Computed values

When surface decomposition of CNH* to CN* + H* on the Al termination of θ-CuAl2(001) is calculated with harmonic transition-state theory on optB88-vdW//rev-vdW-DF2 (remark: the same calculation in rev-vdW-DF2 missed its lab check on barriers; the surface itself rearranges), the log10 of the rate constant of the forward reaction in s⁻¹ at 200 °C is 5.3, the log10 of the rate constant of the forward reaction in s⁻¹ at 300 °C is 6.8, the log10 of the rate constant of the forward reaction in s⁻¹ at 400 °C is 7.8 and the log₁₀(k_−1/s⁻¹), reverse step, per site with θ = 1 for each reacting adsorbate, T = 300 °C is 4.7. When the reaction [C2H3O2]* + Ru(tmm)(CO)3 → [C2H3O2]Ru(tmm)(CO)2* + CO (Ru(tmm)(CO)3 = tricarbonyl(trimethylenemethane)ruthenium) at a full inhibitor layer of acetic acid (bound by AcOH + OH* → C2H3O2* + H2O; 4.5 per nm²), less one molecule per cell, on hydroxylated monoclinic ZrO2(-111), with 4.5 bridging OH per nm² (1.33 nm² cell) is calculated with r2SCAN+rVV10 (remark: an unconfirmed saddle), the reacting Ru-O distance at the transition state is 2.70 Å and the reacting Ru-C distance at the transition state is 2.78 Å. We ran rev-vdW-DF2 on Ru substituting for one Si atom at a depth of 4.5 Å in Si-terminated CoSi2(111) (remark: this method missed its lab check on pure metals; the thin clean slab is slightly more stable with its upper planes slid) and found that its E_sub (Ru replacing Si, solid Ru and Si as references) is 0.37 eV and its segregation energy relative to the equivalent site 6.1 Å below the surface (negative if this site is favored) is -0.01 eV. We ran DFT (r2SCAN) on the C11b MoSi2(110) / about 5 Å of melt-quenched TiN / C11b MoSi2(110) junction (the lowest in energy of 3 small samples, listed from the bottom up, close-packed rows parallel) (remark: a learned potential made the glass; the film has reacted with the leads) and found that its average QTAIM (Bader) charge of the interlayer Ti atoms is 1.70 e and its average QTAIM (Bader) charge of the interlayer N atoms is -1.70 e. We ran transition-state theory on HSE06-D3(BJ)//r2SCAN+rVV10 on aniline adsorbed on 4H-SiC(0001), with one H on each top Si atom (0.98 nm² cell, gas at 10 Pa) (remark: not checked against measurements; on the hexagonally stacked one of this polytype's two terraces) and found that its log10 θeq of the intact molecule at 250 °C, neglecting reactions is -7.4. We ran PBE0-D3(BJ)//ωB97X-D3(BJ) on the gas-phase ion-pair formation e⁻ + RuCp(SiH3)(CO)2 → Ru(SiH3)(CO)2⁺ (rearranged) + Cp⁻ + e⁻ (remark: not checked against measurements) and found that its thermochemical threshold at 0 K is 9.95 eV. When a pair made of the H interstitial and a Mg substitutional on Hf in monoclinic HfO2 in P21/c, #14 (charge 0, spin 1/2, about C1 symmetry, nucleus: Hf with 7 O at 2.06 to 2.17 Å, 2.06 Å from the atom with the most spin) is calculated with DD-PBE0 on HSE06 geometries (remark: this charge is never the stable one), the net spin within the atom's Voronoi cell is -0.017 electrons. When RuCl2(NH2) → RuCl(NH2) + Cl (gas phase) is calculated with PBE0-D3(BJ)//ωB97X-D3(BJ) (remark: not checked against measurements), the bond dissociation energy at 0 K is 3.12 eV. We ran transition-state theory on HSE06-D3(BJ)//r2SCAN+rVV10 on the reaction N (adatom) + Sb (top layer) → N (top layer) + Sb (adatom) (an adatom's exchange into the top layer) on bare GaSb(110) surface (surface cell area 1.58 nm²) (remark: not checked against measurements; other bonds change too) and found that its log10(k/s⁻¹) at 400 °C is 7.8, its log10(k/s⁻¹) at 550 °C is 8.6 and its log10(k/s⁻¹) at 700 °C is 9.2. When Mo((CH3)3CN)2(N(CH3)2)2 adsorbed on Mo(110) precovered with 9.1 O per nm² (1.75 nm² surface supercell) is calculated with r2SCAN+rVV10//rev-vdW-DF2 (remark: the same calculation in rev-vdW-DF2 missed its lab check on clean surfaces; the layer rearranges into a higher form than its reference, and a lower one may exist), the Ead (negative = bound) is -3.53 eV and the adsorption energy difference from the bare surface (positive if weaker) is 1.74 eV. We ran DFT (r2SCAN) on a Zn atom (bonded to 3 O; to 5 O without the defect; 2.23 Å from the defect) at an O vacancy (charge +2; the missing O was bonded to 1 Ga and 3 Zn; nearest metals Zn at 2.2 Å, Ga at 2.5 Å, Zn at 2.6 Å, Zn at 2.7 Å and Zn at 3.4 Å) in amorphous multicomponent oxide with In, Ga and Zn cations in a mole ratio of 1:3:6 (remark: such values missed their lab check; a learned potential made the glass) and found that its C_Q(⁶⁷Zn) is 47.5 MHz and its quadrupolar asymmetry is 0.47. We ran r2SCAN on r2SCAN+rVV10 geometries on a Si atom (bonded to 2 Cl, and to 2 Si of the surface) of intact adsorbed SiCl2 on unpassivated silicon (100) in the p(2×2) tilted-dimer structure (θ = 0.85 nm⁻²) (remark: at best metastable, as a reacted form is lower) and found that its initial-state Bader charge of Si (no core hole) is 1.31 e, its q_Bader(Si) with the core hole (hole charge included) is 0.42 e and its ΔN_Bader of the adsorbate (core-hole state minus ground state, overestimates charge transfer) is 1.26.